Compound  Space group  System  Method  Remark  Result
L12 MnPt3  -  Si substituting for Pt, 1 in every 24 substituted  r²SCAN  doubtful  density of states within about 0.4 eV of the Fermi level 0.545 states/eV per atom
PtPd14Bi  #38  neutral Pt-on-Pd antisite (site 7 of 7), 32-atom supercell  MS-PBEl  -  density of states within about 0.4 eV of the Fermi level 1.447 states/eV per atom
BaSrScTiO6  #216  -  OFR2  -  density of states within about 0.4 eV of the Fermi level 0.605 states/eV per atom
Ca2Ni4CuGe3  P-4m2  neutral Ni vacancy (site 1 of 3), 30-atom cell  r²SCAN  -  density of states within about 0.4 eV of the Fermi level 0.582 states/eV per atom
NbAu2  #191  Mg substituting for Au, 1 in every 18 substituted  PBEsol  -  density of states within about 0.4 eV of the Fermi level 0.442 states/eV per atom
ZrNbTe4  P-3m1  Cr substituting for Nb, 1 in 4  rVV10  -  density of states within about 0.4 eV of the Fermi level 0.513 states/eV per atom; spin polarisation near the Fermi level -2.28 %; net spin moment of the cell 3.154 μB; largest spin moment on one atom 2.857 μB
AgSn2Sb3  Cc  Ga substituting for Sn (site 2 of 2), 1 in 12  r²SCAN  -  density of states within about 0.4 eV of the Fermi level 0.190 states/eV per atom
copper(II) aluminate (CuAl2O4)  #227  Fe substituting for Cu, 1 in every 4 substituted  PBEsol  doubtful  density of states within about 0.4 eV of the Fermi level 0.438 states/eV per atom; spin polarisation near the Fermi level -71.67 %; net spin moment of the cell 7 μB
Mo3Zn  #223  Al substituting for Zn, 1 in every 8 substituted  HSE12s  -  density of states within about 0.4 eV of the Fermi level 0.486 states/eV per atom
manganese aluminum (MnAl)  #221  Rh substituting for Al, 1 in every 16 substituted  PBEsol  -  density of states within about 0.4 eV of the Fermi level 1.030 states/eV per atom; spin polarisation near the Fermi level -64.40 %; largest spin moment on one atom 1.960 μB
TaIr2Ga  #123  neutral H interstitial, 32-atom supercell  r2SCAN+SOC  -  density of states within about 0.4 eV of the Fermi level 0.356 states/eV per atom
Ba8Pt3Pd2  #12  -  PBEsol  -  density of states within about 0.4 eV of the Fermi level 0.523 states/eV per atom; shear modulus (Hill average) 10.30 GPa; Young's modulus (Hill average) 27.16 GPa; Poisson's ratio (Hill average) 0.318; longitudinal speed of sound in a polycrystal 2.467 km/s; transverse speed of sound in a polycrystal 1.273 km/s